Simulation summary

With DFT (PBEsol), we obtain for MgLaScO4 (space group I4mm) (on the lattice of MgLaLuO4) (remark: doubtful) an orientationally averaged effective hole mass (harmonic average) of 1.850 mₑ.
Calculations on Cd<sub>2</sub>MgSe<sub>3</sub> (space group P3m1, trigonal) (ε_[1-100] = +1.5%, uniaxial) with DFT (PBE) yield an orientationally averaged effective hole mass (harmonic average) of 0.263 mₑ and a uniaxial tensile stress (negative in compression) of 0.665 GPa.
With DFT (PBE), we obtain for BaPbZr<sub>2</sub>O<sub>6</sub> (space group Pmm2, orthorhombic) (ε_[100] = -3.6%, uniaxial) (remark: doubtful) an orientationally averaged effective hole mass (harmonic average) of 1.503 mₑ.
With DFT (PBE), we obtain for Ba<sub>2</sub>ZrSnO<sub>6</sub> (space group Fm-3m, cubic) (lattice parameters set to Ba<sub>2</sub>TiSnO<sub>6</sub> values) an orientationally averaged effective hole mass (harmonic average) of 1.112 mₑ.
With PBEsol+D3(BJ), we obtain for Na<sub>3</sub>OCl (space group Pm-3m, cubic) (+2% (111) biaxial strain, out-of-plane dimension fixed) an orientationally averaged effective hole mass (harmonic average) of 1.659 mₑ, an elastic strain energy of 3.701 meV atom⁻¹ and an average of the two in-plane principal stresses (tension taken as positive) of 1.723 GPa.
With DFT (PBEsol), we obtain for Os<sub>4</sub>GeSi<sub>3</sub> (space group R3, rhombohedral) an orientationally averaged effective hole mass (harmonic average) of 1.156 mₑ.
Calculations on HfTiO4 (space group P21/m) with r2SCAN+rVV10 (remark: doubtful) yield an orientationally averaged effective hole mass (harmonic average) of 1.596 mₑ.
Calculations on brookite titania (+1% equibiaxial strain in (001)) with GFN1-xTB (tight binding) yield an orientationally averaged effective hole mass (harmonic average) of 4.247 mₑ, an elastic strain energy of 1.664 meV atom⁻¹ and an average of the two in-plane principal stresses (tension taken as positive) of 2.683 GPa. As measured, unstrained TiO2 (anatase, I41/amd) has a hole mass of 0.8 m_e (298 K).
Calculations on Cd<sub>5</sub>STe<sub>4</sub> (space group R3m, rhombohedral) with LAK yield an orientationally averaged effective hole mass (harmonic average) of 0.251 mₑ.
Calculations on Ta3VO10 (space group Amm2) (+1.6% biaxial strain in the (001) plane) with DFT (r2SCAN) (remark: doubtful) yield an orientationally averaged effective hole mass (harmonic average) of 9.224 mₑ.
Calculations on Ga<sub>2</sub>InBN<sub>4</sub> (space group Pm, monoclinic) with vdW-DF (remark: doubtful) yield an orientationally averaged effective hole mass (harmonic average) of 0.497 mₑ.
Calculations on Al5NP3As (space group Imm2) with DFT (PBEsol) (remark: doubtful) yield an orientationally averaged effective hole mass (harmonic average) of 0.339 mₑ.